Computed values

1. (30-1)-oriented Mg2Cd2TeSe3 surface (C2, #5), Mg2Cd2TeSe3-terminated, with Mg2Cd2TeSe3 beneath, from the bulk band edges: r2SCAN+rVV10 ionization energy 6.13 eV
2. (010)-oriented intermetallic ScAgInSn surface (Pmmm, #47), ScIn-terminated, with AgSn beneath: r2SCAN meta-GGA work function 3.79 eV
3. (101)-oriented AgIn3As2Se2 surface (P-4m2, #115), As-terminated, with In and Se beneath: r2SCAN+rVV10 work function 5.55 eV
4. (001)-oriented calcium titanium trioxide surface (Cmcm, #63), Ca2O2-terminated, with O beneath, from the bulk band edges: HSE06 hybrid DFT ionization energy 4.92 eV
5. hexagonal InGaO3: r2SCAN meta-GGA computed least direct gap 2.46 eV; vs measured: InGaO3 (β-Ga2O3 type, C2/m): band gap 3.3 eV (approximate)
6. potassium gold selenide (KAuSe) (Cmcm, #63), H interstitial: r2SCAN+rVV10 with HSE06 band edges unpaired electrons (charge +1) 0.00, unpaired electrons (charge 0) 1, unpaired electrons (charge -1) 0.00
7. (011)-oriented kotoite-type trinickel diborate surface, O-terminated, with NiO beneath, from the bulk band edges: HSE06 hybrid DFT electron affinity 2.04 eV
8. monoclinic hafnium(IV) oxide, defect pair of Lu at the Hf position and the Li interstitial: PBE0 (remark: some electrons of Lu_Hf–Li_i(-1) may be the host's own) binding energy (positive if they attract) (Lu_Hf(-1) + Li_i(0) → Lu_Hf–Li_i(-1)) 0.16 eV